{"compound": "tetragonal ordered Sn0.5Si0.5C", "space_group": "I-42d", "method": "HSE06@PBE", "calculated band-gap energy [eV]": 2.09}